Calculated properties

At the transition-state theory with Eckart tunneling on ωB97M-V//ωB97X-D3(BJ) level, the protonolysis reaction WCl$_{2}$F$_{3}$(g) + HF(g) → WClF$_{4}$(g) + HCl(g) (remark: this method missed its lab check on rates; overstated, as the saddle lies below the reactants; strong spin-orbit coupling is left out) shows a log10 rate constant (cm3 molecule-1 s-1, 100 °C, high-P limit) of -11.1, a log10 rate constant (cm3 molecule-1 s-1, 200 °C, high-P limit) of -11.6, a log10 rate constant (cm3 molecule-1 s-1, 300 °C, high-P limit) of -11.9 and a log10 rate constant (cm3 molecule-1 s-1, 400 °C, high-P limit) of -12.1.